Computed values

formula	case	functional	remark	adsorbate-induced VL shift vs. the surface before adsorption [eV]
α-cristobalite SiO2(101) slab with single (Q3) silanols at a coverage of 4.9 nm⁻²	adsorbed product of the step Hf-O-H* + SiH(NMe2)3 → Hf-O-SiH(NMe2)2* + HNMe2 (earlier: HfCl4 binds at O-H and loses Cl as HCl, then H2O replaces the grafted group's Cl with OH, releasing HCl (three times)), areal coverage of 0.61 per square nanometer	r2SCAN on r2SCAN+rVV10 geometries	the product may have lower forms	-0.85
bare Si(100) in the p(2×2) buckled-dimer reconstruction	reacted InCl3 (split into In (on Si) and 3 × Cl (on Si)), areal coverage of 0.85 per square nanometer	r2SCAN on r2SCAN+rVV10 geometries	other products may be lower	-0.10
amorphous Si3N4 with NH2 and NH surface densities of 4.3 and 4.3 nm⁻², respectively	intact adsorbed HCOOH, areal coverage of 0.86 per square nanometer	r2SCAN on r2SCAN+rVV10 geometries	one small patch, and a learned potential made the glass; the surface is metastable, as it has a lower form	0.56
a-Al2O3 functionalized with OH at 7.2 groups/nm²	reacted SiMeCl3 (split into CH3Cl2Si (on O) and Cl (with no bond to the surface)), areal coverage of 0.90 per square nanometer	r2SCAN on r2SCAN+rVV10 geometries	one small patch, and a learned potential made the glass; the surface is metastable, as it has a lower form; other products may be lower	0.34